First-principles data

When TiVGe (space group I4/mmm) is calculated with MACE-MPA-0 (machine-learned potential), the lowest optical phonon at the zone centre (negative if imaginary) is 128.0 cm⁻¹.
We ran PBEsol on ScVSb (space group I4/mmm) and found that its lowest optical phonon at the zone centre (negative if imaginary) is 90.96 cm⁻¹.